DFT results

compound  system  method  remark  segregation energy from the ninth atomic layer to the sixth atomic layer (negative if favourable) [eV]  segregation energy from the ninth atomic layer to the top atomic layer, with that site's Cl gone to the gas as ½ Cl2 (negative if favourable) [eV]
Cl-terminated Ge(001)-(2×1)  neutral P atom on Ge's site, 1.28 nm² slab cell  rev-vdW-DF2//r2SCAN+rVV10  r2SCAN+rVV10 missed its lab check  -0.09  0.75